First-principles data

Crystal; Space group; Case; Functional; ¹³C isotropic hyperfine parameter a_iso [MHz]; Dipolar ¹³C hyperfine coupling constant T (A∥ = a_iso + 2T) [MHz]; Site spin magnetisation (Voronoi-cell integration) [electrons]
4H-SiC; P63mc; interstitial C, 4H polytype, charge +1, spin 1/2, about C1 symmetry, nucleus: C with 1 C at 1.31 Å and 2 Si at 1.82 to 1.83 Å, part of the defect and with the most spin; PBEsol on HSE06 geometries; 19.1; 38.9; 0.377